First-principles data

hexagonal As4Ca3P2Sr3 in #189, neutral phosphorus vacancy, simulation box of 36 atoms | DSH | total spin magnetic moment of the cell 1 μB | largest single-site spin moment (m_max) 0.040 μB
tetragonal CsLiMnTe2 in #119, chromium substitutional on manganese, site fraction 1/5 | r2SCAN+rVV10 (remark: not the ground state) | total spin magnetic moment of the cell 24 μB | largest single-site spin moment (m_max) 4.520 μB
tetragonal Cs2I5STa in #107, phosphorus substitutional on sulfur, site fraction 1/4 | rev-vdW-DF2 | total spin magnetic moment of the cell 1.001 μB | largest single-site spin moment (m_max) 0.173 μB
orthorhombic Cl9Cs5Nb2S4 in #71, tungsten substitutional on niobium, site fraction 1/4 | DFT (r2SCAN) | total spin magnetic moment of the cell 1 μB | largest single-site spin moment (m_max) 0.168 μB
ZnN6 in C2, F substituting for N (site 4 of 8), 8.33% F | DFT (r2SCAN) | total spin magnetic moment of the cell 2 μB | largest single-site spin moment (m_max) 0.618 μB
VMoO5 in P4/n, Zr substituting for Mo, 1 in 4 | hybrid DFT (HSE06) | total spin magnetic moment of the cell 2 μB | largest single-site spin moment (m_max) 0.613 μB
orthorhombic Cd8S7Se in #25, manganese substitutional on cadmium (site 2 of 6), site fraction 1/16 | HLE16 | total spin magnetic moment of the cell 5 μB | largest single-site spin moment (m_max) 4.558 μB
rhombohedral Ca3WO6 (tricalcium tungstate) in #148, tantalum substitutional on tungsten (site 1 of 2), site fraction 1/4 | r2SCAN+D3(BJ) | total spin magnetic moment of the cell 0.998 μB | largest single-site spin moment (m_max) 0.104 μB
LiNi2IO6 in R3, neutral I-on-Li antisite, 40-atom cell | DFT-PBEsol (remark: doubtful) | total spin magnetic moment of the cell 2 μB
Sr3Ti2SnO9 in P-3m1, neutral Sr vacancy (site 2 of 2), 30-atom cell | DFT (r2SCAN) | total spin magnetic moment of the cell 2 μB | largest single-site spin moment (m_max) 0.213 μB
triclinic CaGe2O5 in #2, silver substitutional on germanium (site 3 of 3), site fraction 1/8 | PBEsol+D3(BJ) | total spin magnetic moment of the cell 1.001 μB | largest single-site spin moment (m_max) 0.500 μB
tetragonal Sr2AlNbO6 (strontium aluminum niobate) in #87, arsenic substitutional on oxygen (site 1 of 2), site fraction 1/24 | AM05 | total spin magnetic moment of the cell 1.002 μB | largest single-site spin moment (m_max) 0.321 μB
monoclinic F8Ga2Ti in #12, lead substitutional on gallium, site fraction 1/6 | r2SCAN+rVV10 | total spin magnetic moment of the cell 1 μB | largest single-site spin moment (m_max) 0.493 μB
tetragonal Bi2ErIO4 in #123, neutral iodine-on-bismuth antisite, simulation box of 32 atoms | GAM | total spin magnetic moment of the cell 12 μB | largest single-site spin moment (m_max) 2.616 μB
monoclinic AlHO5S in #15, germanium substitutional on aluminum, site fraction 1/4 | PBEsol+SOC | total spin magnetic moment of the cell 1 μB | largest single-site spin moment (m_max) 0.377 μB | magnitude of the largest atomic orbital magnetic moment 0.000 μB
rhombohedral Cd6HgS6Se in #160, neutral cadmium vacancy (site 4 of 6), simulation box of 42 atoms | DFT (r2SCAN) (remark: doubtful) | total spin magnetic moment of the cell 0.136 μB | largest single-site spin moment (m_max) 0.233 μB
CaIrO3-type sodium nickel fluoride, neutral fluorine vacancy (site 1 of 2), simulation box of 30 atoms | PBEsol+U (remark: not the ground state) | total spin magnetic moment of the cell 11 μB | largest single-site spin moment (m_max) 1.828 μB
α-sodium aluminum fluoride, lead substitutional on aluminum, site fraction 1/4 | DFT (r2SCAN) | total spin magnetic moment of the cell 1 μB | largest single-site spin moment (m_max) 0.235 μB
hexagonal AuBaSb in #194, yttrium substitutional on barium, site fraction 1/8 | DFT (LDA) (remark: doubtful) | total spin magnetic moment of the cell 0.000 μB | largest single-site spin moment (m_max) 0.000 μB
monoclinic Br6GeMn2 in #12, sulfur substitutional on bromine (next to 2 Ge and 1 Mn), site fraction 1/24 | r2SCAN+rVV10 | total spin magnetic moment of the cell 39 μB | largest single-site spin moment (m_max) 4.599 μB
tetragonal Cu2I4Zn in #111, gallium substitutional on zinc, site fraction 1/4 | r2SCAN+D3(BJ) | total spin magnetic moment of the cell 1 μB | largest single-site spin moment (m_max) 0.252 μB
ZrSSe in P3m1, neutral S vacancy (site 4 of 4), 36-atom cell | DFT (LDA) (remark: doubtful: the moment doesn't fit the electron count, so bands are partly filled on this k-mesh) | total spin magnetic moment of the cell 0.870 μB | largest single-site spin moment (m_max) 0.138 μB
tetragonal MnPt7 in #139, neutral manganese vacancy, simulation box of 32 atoms | DFT (r2SCAN) (remark: doubtful) | total spin magnetic moment of the cell 6.012 μB
Sr3Fe2GaO9 in P-3m1, neutral Fe vacancy, 45-atom cell | HISS | total spin magnetic moment of the cell 19 μB | largest single-site spin moment (m_max) 3.132 μB
tetragonal F2Ra2Te in #139, antimony substitutional on tellurium, site fraction 1/5 | HSEsol | total spin magnetic moment of the cell 1 μB | largest single-site spin moment (m_max) 0.594 μB
ZrTe, neutral Zr-on-Te antisite in a sheet, 36-atom cell | r2SCAN+D3(BJ)-ATM (remark: doubtful) | total spin magnetic moment of the cell 2.001 μB
monoclinic F4K2O2Ru in #12, nitrogen substitutional on oxygen, site fraction 1/8 | DFT (LDA) | total spin magnetic moment of the cell 1 μB | largest single-site spin moment (m_max) 0.496 μB
monoclinic CaV2O6 (calcium metavanadate) in #12, germanium substitutional on oxygen (site 3 of 3), site fraction 1/18 | DFT (r2SCAN) | total spin magnetic moment of the cell 4 μB
chalcopyrite CdSnAs2 in I-42d, Gd substituting for Cd, 1 in 8 | AM05+U (remark: doubtful) | total spin magnetic moment of the cell 7.142 μB | largest single-site spin moment (m_max) 6.938 μB
MgCdZn4O6 in P3, neutral Zn vacancy (site 2 of 2), 36-atom cell | DFT (r2SCAN) | total spin magnetic moment of the cell 2 μB | largest single-site spin moment (m_max) 0.329 μB
BN in P-6m2, neutral N vacancy (site 1 of 2), 48-atom cell | rVV10 | total spin magnetic moment of the cell 1 μB | largest single-site spin moment (m_max) 0.048 μB
InMn2GaO6 in R3, Pb substituting for Ga, 1 in 4 | mBEEF | total spin magnetic moment of the cell 31 μB | largest single-site spin moment (m_max) 4.129 μB